elementary step Nb(CH₃)₃* + * → Nb(CH₃)₂* + CH₃* on Si-terminated NbSi₂(10-12) | harmonic transition-state theory on r²SCAN+rVV10//rev-vdW-DF2 (remark: the same calculation in rev-vdW-DF2 missed its lab check on barriers; the surface itself rearranges; an earlier saddle may be higher; only an estimate, as no saddle converged) | log10 k_fwd (s⁻¹) at 200 °C 9.9 | log10 k_fwd (s⁻¹) at 300 °C 10.5 | log10 k_fwd (s⁻¹) at 400 °C 11.0
reaction Mo((CH3)3CN)2(N(CH3)2)2* → Mo((CH3)3CN)(N(CH3)2)2* + (CH3)3CN* on Mo(110) precovered with 9.1 H per nm², 1.75 nm² cell | harmonic transition-state theory on r²SCAN+rVV10//rev-vdW-DF2 (remark: the same calculation in rev-vdW-DF2 missed its lab check on clean surfaces' barriers; may be too fast, as any rise to the separated fragments isn't counted) | log10 k_fwd (s⁻¹) at 200 °C 7.2 | log10 k_fwd (s⁻¹) at 300 °C 8.3 | log10 k_fwd (s⁻¹) at 400 °C 9.1 | base-10 logarithm of the reaction probability per incident gas molecule at 300 °C, if not blocked by the layer 0.0
the reaction Ru(cymene)* + O* → Ru(cyclo[C(C(CH3)2)CHCHC(CH3)CHCH])* + OH* on Ru(10-11), cymene: p-cymene | harmonic transition-state theory on rev-vdW-DF2 (remark: this method missed its lab check on barriers; the barrier may be too low, as DFT didn't follow the whole path) | log10 of the forward rate coefficient in s⁻¹ per surface site at 200 °C, for unit coverages of the reactants -1.2 | log10 of the forward rate coefficient in s⁻¹ per surface site at 300 °C, for unit coverages of the reactants 1.3 | log10 of the forward rate coefficient in s⁻¹ per surface site at 400 °C, for unit coverages of the reactants 3.1 | lg(k_rev/s⁻¹) at 300 °C, site-normalised, unit coverages 0.2
the reaction Ir(Me-amd)(CO)2* → Ir(CO)2* + Me-amd* on Al/Ir-terminated IrAl(110), Me-amd: N,N'-dimethylacetamidinate | harmonic transition-state theory on optB88-vdW//rev-vdW-DF2 (remark: the same calculation in rev-vdW-DF2 missed its lab check on barriers) | log10 k_fwd (s⁻¹) at 200 °C 9.9 | log10 k_fwd (s⁻¹) at 300 °C 10.4 | log10 k_fwd (s⁻¹) at 400 °C 10.7 | lg(k_rev/s⁻¹) at 300 °C, site-normalised, unit coverages 6.3 | log10 of the reactive uptake coefficient per gas-surface collision at T = 300 °C 0.0
loss of one N atom from adsorbed NCCN to the Rh(211) surface, leaving CCN* and N* | harmonic transition-state theory on rev-vdW-DF2 (remark: this method missed its lab check on barriers) | log10 k_fwd (s⁻¹) at 200 °C 3.3 | log10 k_fwd (s⁻¹) at 300 °C 5.2 | log10 k_fwd (s⁻¹) at 400 °C 6.5 | lg(k_rev/s⁻¹) at 300 °C, site-normalised, unit coverages -1.8
the reaction CH2NH2* → CH2* + NH2* on Si-terminated C54-TiSi2(111) | harmonic transition-state theory on RPBE//rev-vdW-DF2 | log10 k_fwd (s⁻¹) at 200 °C 0.8 | log10 k_fwd (s⁻¹) at 300 °C 3.0 | log10 k_fwd (s⁻¹) at 400 °C 4.6 | lg(k_rev/s⁻¹) at 300 °C, site-normalised, unit coverages -1.0
reaction AlH3(N(CH3)3)* → AlH3* + N(CH3)3* on Al-terminated θ-CuAl2(001) precovered with 2.2 acac per nm², 1.83 nm² cell, acac: acetylacetonate | harmonic transition-state theory on rev-vdW-DF2 (remark: this method missed its lab check on clean surfaces' barriers; the surface itself rearranges; the layer rearranges into a higher form than its reference, and a lower one may exist; the layer has a lower arrangement that the search missed; only an estimate, as no saddle converged; may be too fast, as any rise to the separated fragments isn't counted) | log10 k_fwd (s⁻¹) at 200 °C 3.8 | log10 k_fwd (s⁻¹) at 300 °C 5.6 | log10 k_fwd (s⁻¹) at 400 °C 6.8
loss of one H atom from adsorbed CHCHCHCHC to the Co(0001) surface, leaving CHCHCCHC* and H* | harmonic transition-state theory on rev-vdW-DF2 (remark: this method missed its lab check on barriers) | log10 k_fwd (s⁻¹) at 200 °C 8.5 | log10 k_fwd (s⁻¹) at 300 °C 9.3 | log10 k_fwd (s⁻¹) at 400 °C 9.9 | lg(k_rev/s⁻¹) at 300 °C, site-normalised, unit coverages 8.9
the reaction SiCl3CH2CHCH2* → CH2CHCH2* + SiCl3* on Si-terminated CoSi2(111) | harmonic transition-state theory on optB88-vdW//rev-vdW-DF2 (remark: the same calculation in rev-vdW-DF2 missed its lab check on barriers) | log10 k_fwd (s⁻¹) at 200 °C -1.5 | log10 k_fwd (s⁻¹) at 300 °C 1.2 | log10 k_fwd (s⁻¹) at 400 °C 3.1 | lg(k_rev/s⁻¹) at 300 °C, site-normalised, unit coverages -4.6 | log10 of the reactive uptake coefficient per gas-surface collision at T = 300 °C -12.1
transfer of one C₂H₅ group from adsorbed Al(Me-amd)(C₂H₅)₂ to the Al/Sc-terminated Al₃Sc(111) surface to leave adsorbed Al(Me-amd)(C₂H₅), Me-amd: N,N'-dimethylacetamidinate | harmonic transition-state theory on rev-vdW-DF2 (remark: this method missed its lab check on barriers) | log10 k_fwd (s⁻¹) at 200 °C 6.9 | log10 k_fwd (s⁻¹) at 300 °C 7.9 | log10 k_fwd (s⁻¹) at 400 °C 8.6 | lg(k_rev/s⁻¹) at 300 °C, site-normalised, unit coverages 4.2 | log10 of the reactive uptake coefficient per gas-surface collision at T = 300 °C -1.0
CH₃CHC* dissociation to CH₃CC* + H* on the CoAl(110) surface exposing both Al and Co | harmonic transition-state theory on optB88-vdW//rev-vdW-DF2 (remark: the same calculation in rev-vdW-DF2 missed its lab check on barriers) | log10 k_fwd (s⁻¹) at 200 °C 6.4 | log10 k_fwd (s⁻¹) at 300 °C 7.7 | log10 k_fwd (s⁻¹) at 400 °C 8.6 | lg(k_rev/s⁻¹) at 300 °C, site-normalised, unit coverages 4.7
splitting of Ni(CO)₂* into Ni(CO)* and CO* on the (010) face of NiSi terminated by nickel and silicon (b the shortest axis, c the longest) | harmonic transition-state theory on rev-vdW-DF2 (remark: this method missed its lab check on barriers) | log10 k_fwd (s⁻¹) at 200 °C 12.2 | log10 k_fwd (s⁻¹) at 300 °C 12.3 | log10 k_fwd (s⁻¹) at 400 °C 12.3 | lg(k_rev/s⁻¹) at 300 °C, site-normalised, unit coverages 9.6
dissociation of adsorbed SiH₃SiH into adsorbed SiH₃ and SiH on the Si-terminated (112) surface of tetragonal WSi₂ | harmonic transition-state theory on optB88-vdW//rev-vdW-DF2 (remark: the same calculation in rev-vdW-DF2 missed its lab check on barriers) | log10 k_fwd (s⁻¹) at 200 °C 5.6 | log10 k_fwd (s⁻¹) at 300 °C 6.8 | log10 k_fwd (s⁻¹) at 400 °C 7.7 | lg(k_rev/s⁻¹) at 300 °C, site-normalised, unit coverages 4.3
reaction Ni(acac)* + O* → Ni* + CH3C(O)2CHC(CH3)O* on Ni(111), acac: acetylacetonate | harmonic transition-state theory on optB88-vdW//rev-vdW-DF2 (remark: the same calculation in rev-vdW-DF2 missed its lab check on barriers; only an estimate, as no saddle converged) | log10 of the forward rate coefficient in s⁻¹ per surface site at 200 °C, for unit coverages of the reactants -7.6 | log10 of the forward rate coefficient in s⁻¹ per surface site at 300 °C, for unit coverages of the reactants -4.3 | log10 of the forward rate coefficient in s⁻¹ per surface site at 400 °C, for unit coverages of the reactants -1.9 | lg(k_rev/s⁻¹) at 300 °C, site-normalised, unit coverages 10.5
loss of one H atom from adsorbed CH₃C(CH₂)N to the W(110) surface, leaving CH₃C(CH)N* and H* | harmonic transition-state theory on r²SCAN+rVV10//rev-vdW-DF2 (remark: the same calculation in rev-vdW-DF2 missed its lab check on barriers) | log10 k_fwd (s⁻¹) at 200 °C 10.4 | log10 k_fwd (s⁻¹) at 300 °C 10.9 | log10 k_fwd (s⁻¹) at 400 °C 11.3 | lg(k_rev/s⁻¹) at 300 °C, site-normalised, unit coverages 4.4
surface step Al(C₂H₅)₃F* + RhF₅* → Al(C₂H₅)₂F* + Rh(C₂H₅)F₅* on the Al/Rh-terminated (110) face of RhAl | harmonic transition-state theory on RPBE//rev-vdW-DF2 (remark: a bond is so stretched that an adsorbate may be little more than its pieces; the barrier may be far too high, as the path may not begin at the reactant's lowest pose; the path may not begin at the reactant's pose; only an estimate, as no saddle converged; a reactant or product has no intact minimum) | log10 of the forward rate coefficient in s⁻¹ per surface site at 200 °C, for unit coverages of the reactants -4.8 | log10 of the forward rate coefficient in s⁻¹ per surface site at 300 °C, for unit coverages of the reactants -1.7 | log10 of the forward rate coefficient in s⁻¹ per surface site at 400 °C, for unit coverages of the reactants 0.6
reaction RhH* + H* → Rh* + H2* on Si-terminated MnP-type RhSi(011) (axes b < a < c) | harmonic transition-state theory on r²SCAN+rVV10//rev-vdW-DF2 (remark: the same calculation in rev-vdW-DF2 missed its lab check on barriers; the saddle is only one stage's, and another may be higher; DFT didn't follow the whole path) | log10 of the forward rate coefficient in s⁻¹ per surface site at 200 °C, for unit coverages of the reactants 2.4 | log10 of the forward rate coefficient in s⁻¹ per surface site at 300 °C, for unit coverages of the reactants 4.4 | log10 of the forward rate coefficient in s⁻¹ per surface site at 400 °C, for unit coverages of the reactants 5.8 | lg(k_rev/s⁻¹) at 300 °C, site-normalised, unit coverages 9.1
SiF₂N(CH₃)₂(a) → SiFN(CH₃)₂(a) + F(a) on the Si-terminated (111) face of NiSi₂ | harmonic transition-state theory on rev-vdW-DF2 (remark: this method missed its lab check on barriers) | log10 k_fwd (s⁻¹) at 200 °C 5.2 | log10 k_fwd (s⁻¹) at 300 °C 6.6 | log10 k_fwd (s⁻¹) at 400 °C 7.5 | lg(k_rev/s⁻¹) at 300 °C, site-normalised, unit coverages 5.8
decomposition of surface-bound Ir(cyclo-CH₂CHCHCHCHCH) to adsorbed Ir and adsorbed cyclo-CH₂CHCHCHCHCH on iridium (111) | harmonic transition-state theory on rev-vdW-DF2 (remark: this method missed its lab check on barriers) | log10 k_fwd (s⁻¹) at 200 °C 4.5 | log10 k_fwd (s⁻¹) at 300 °C 5.6 | log10 k_fwd (s⁻¹) at 400 °C 6.4 | lg(k_rev/s⁻¹) at 300 °C, site-normalised, unit coverages 7.6
reaction TiH(N(CH3)2)2Cl* + H* → Ti(N(CH3)2)2Cl* + H2* on Al-terminated Al3Ti(110) | harmonic transition-state theory on optB88-vdW//rev-vdW-DF2 (remark: the same calculation in rev-vdW-DF2 missed its lab check on barriers; the saddle is only one stage's, and another may be higher; DFT didn't follow the whole path) | log10 of the forward rate coefficient in s⁻¹ per surface site at 200 °C, for unit coverages of the reactants 4.4 | log10 of the forward rate coefficient in s⁻¹ per surface site at 300 °C, for unit coverages of the reactants 5.9 | log10 of the forward rate coefficient in s⁻¹ per surface site at 400 °C, for unit coverages of the reactants 7.0 | lg(k_rev/s⁻¹) at 300 °C, site-normalised, unit coverages 5.4
SiCl₂* dissociation to SiCl* + Cl* on the CoSi(100) surface exposing both Co and Si | harmonic transition-state theory on RPBE//rev-vdW-DF2 (remark: the saddle has no imaginary mode on a rigid slab) | log10 k_fwd (s⁻¹) at 200 °C 10.5 | log10 k_fwd (s⁻¹) at 300 °C 10.8 | log10 k_fwd (s⁻¹) at 400 °C 11.1 | lg(k_rev/s⁻¹) at 300 °C, site-normalised, unit coverages 10.6 | log10 of the reactive uptake coefficient per gas-surface collision at T = 300 °C 0.0
CH₃NH* → CH₂NH* + H* on the Mo/N-terminated β-Mo₂N(001) surface | harmonic transition-state theory on optB88-vdW//rev-vdW-DF2 (remark: the same calculation in rev-vdW-DF2 missed its lab check on barriers) | log10 k_fwd (s⁻¹) at 200 °C 5.5 | log10 k_fwd (s⁻¹) at 300 °C 6.6 | log10 k_fwd (s⁻¹) at 400 °C 7.5 | lg(k_rev/s⁻¹) at 300 °C, site-normalised, unit coverages 2.9
Al(CH₃)F* dissociation to Al(CH₃)* + F* on the NiAl(110) surface exposing both Al and Ni | harmonic transition-state theory on rev-vdW-DF2 (remark: this method missed its lab check on barriers) | log10 k_fwd (s⁻¹) at 200 °C 5.5 | log10 k_fwd (s⁻¹) at 300 °C 7.0 | log10 k_fwd (s⁻¹) at 400 °C 7.9 | lg(k_rev/s⁻¹) at 300 °C, site-normalised, unit coverages 13.0
reaction Ti(CH3CH(CH3)O)2(NH)* + H* → Ti(CH3CH(CH3)O)(NH)* + CH3CH(CH3)OH* on N/Ti-terminated TiN(100) | harmonic transition-state theory on r²SCAN+rVV10//rev-vdW-DF2 (remark: the same calculation in rev-vdW-DF2 missed its lab check on barriers; the saddle is only one stage's, and another may be higher; DFT didn't follow the whole path) | log10 of the forward rate coefficient in s⁻¹ per surface site at 200 °C, for unit coverages of the reactants -7.1 | log10 of the forward rate coefficient in s⁻¹ per surface site at 300 °C, for unit coverages of the reactants -3.7 | log10 of the forward rate coefficient in s⁻¹ per surface site at 400 °C, for unit coverages of the reactants -1.3
conversion of Ta(NH₂)I₄* + H* to Ta(NH₂)I₃* + HI* on the N termination of ε-TaN(10-11) | harmonic transition-state theory on optB88-vdW//rev-vdW-DF2 (remark: the same calculation in rev-vdW-DF2 missed its lab check on barriers; close to its periodic image, so may depend on the cell's size; the barrier may be far too high, as the path may not begin at the reactant's lowest pose; no saddle, and the path may rise further) | log10 of the forward rate coefficient in s⁻¹ per surface site at 200 °C, for unit coverages of the reactants -21.9 | log10 of the forward rate coefficient in s⁻¹ per surface site at 300 °C, for unit coverages of the reactants -15.7 | log10 of the forward rate coefficient in s⁻¹ per surface site at 400 °C, for unit coverages of the reactants -11.4 | lg(k_rev/s⁻¹) at 300 °C, site-normalised, unit coverages -5.5